{"compound": "YMoO₃", "space_group": "Pnma, No. 62", "system": "gap: HSE06, wavelength: 589, thickness: 500", "method": "r2SCAN+U with independent particles and HSE06's gap, where absorption reaches 1 per μm", "photon energy at which absorption reaches 1 per μm [eV]": 3.16}
{"compound": "Li₃Zn₃Ti₆O₁₆", "space_group": "P2₁, No. 4", "system": "gap: HSE06, wavelength: 589, thickness: 500", "method": "r2SCAN+U with independent particles and HSE06's gap, where absorption reaches 1 per μm", "remark": "by direct transitions alone, 0.20 eV above the indirect gap", "photon energy at which absorption reaches 1 per μm [eV]": 1.69}
{"compound": "AgZn₂InTe₄", "space_group": "I4̄2m, No. 121", "system": "gap: HSE06, wavelength: 589, thickness: 500", "method": "r2SCAN+rVV10 with independent particles and HSE06's gap, where absorption reaches 1 per μm", "photon energy at which absorption reaches 1 per μm [eV]": 1.59}